Calculated properties

[r²SCAN+U] TiOF₂ (space group P6mm), element: K: mean binding energy of potassium in the interstices = 2.40 eV/atom, V_avg for K intercalation = 2.40 V, ΔV/V0 on K insertion = 2.1 %, energy above competing phases after full K insertion = 135 meV per atom, magnitude of the volume change per added K atom = 3.9 Å3